cubic MgCuAg2 in Fm-3m, cubic by DFT (r2SCAN) → L* 96, CIELAB red-green coordinate a* -7, CIELAB b* (+ yellow, − blue) 30, CIE 1976 a,b chroma 31
YMg6Zr in P-6m2 by DFT (r2SCAN) → L* 81, CIELAB red-green coordinate a* 0.00, CIELAB b* (+ yellow, − blue) 2, CIE 1976 a,b chroma 2
hexagonal YZnSi in P63/mmc, hexagonal by DFT (r2SCAN) → L* 75, CIELAB red-green coordinate a* 1, CIELAB b* (+ yellow, − blue) 7, CIE 1976 a,b chroma 7
tetragonal La2PdCuAs2O2 in P-4m2, tetragonal by DFT (r2SCAN) → L* 61, CIELAB red-green coordinate a* -4, CIELAB b* (+ yellow, − blue) -7, CIE 1976 a,b chroma 8